Computed values

We ran r2SCAN meta-GGA on In on the Ge site (In_Ge) in Sc₂Ge₂Te₅ [P3̄m1, trigonal] (substituted fraction x = 1/8) (remark: doubtful: it includes the strain energy of another functional's geometry) and found that its substitutional energy is -0.55 eV.

When Hg on the Al site (Hg_Al) (site 1 of 2) in In₅Al₂P₇ [Cm, monoclinic] (substituted fraction x = 1/6) is calculated with DFT (PBEsol), the substitutional energy is 1.85 eV.

We ran DFT (PBE) on Cd substituting for Ag in LaAg2 [Imma] (1 in 16) (remark: doubtful: it includes the strain energy of another functional's geometry) and found that its substitutional energy is -0.07 eV.

We ran vdW-DF on Bi on the Ti site (Bi_Ti) (site 1 of 3) in HfTi₃O₈ [Cm, monoclinic] (substituted fraction x = 1/9) (remark: doubtful: it includes the strain energy of another functional's geometry) and found that its substitutional energy is 7.96 eV.

When Li on the Ni site (Li_Ni) in Pt₃NiAl₄ [R3, rhombohedral] (substituted fraction x = 1/4) is calculated with MACE-MPA-0 (machine-learned potential), the substitutional energy is 0.38 eV.

We ran r2SCAN meta-GGA on Cl on the O site (Cl_O) in Y₂CO [R3̄m, rhombohedral] (substituted fraction x = 1/7) (remark: doubtful) and found that its substitutional energy is 3.20 eV.

When Al on the Zn site (Al_Zn) in Pt₆ZnSn [P4/mmm, tetragonal] (substituted fraction x = 1/4) is calculated with PET-OMAD-S (machine-learned potential), the substitutional energy is -1.51 eV.

When Li on the Cu site (Li_Cu) in TiCuAl₄ [Cmmm, orthorhombic] (substituted fraction x = 1/4) is calculated with DFT (PBE) (remark: doubtful: it includes the strain energy of another functional's geometry), the substitutional energy is 0.51 eV.

When C on the N site (C_N) in wurtzite aluminum nitride (substituted fraction x = 1/18) is calculated with PBE+D3 (remark: doubtful: it includes the strain energy of another functional's geometry), the substitutional energy is 4.81 eV.

We ran PET-OMat-S (machine-learned potential) on Ge on the P site (Ge_P) in lithium hexafluorophosphate [R3̄, rhombohedral] (ε_biaxial = +3%, strain plane (0001) in the ordered-cell basis, doping level 1/4) and found that its substitutional energy is 3.48 eV.

We ran PET-OMAD-S (machine-learned potential) on Hg on the Al site (Hg_Al) in rocksalt aluminum arsenide (substituted fraction x = 1/16) and found that its substitutional energy is 1.20 eV.

When Sn substituting for B (site 1 of 2) in BN [P-6m2] (1 in 18) is calculated with rev-vdW-DF2, the substitutional energy is 6.77 eV.